* triclinic C₈H₁₄O₄ (P1, triclinic), +1% (010) biaxial strain, out-of-plane dimension fixed: rVV10 mean nearest-neighbour (NN) spacing 1.104 Å, d_min(C–first shell) 1.098 Å, maximum first-shell C–neighbour separation r_max 1.543 Å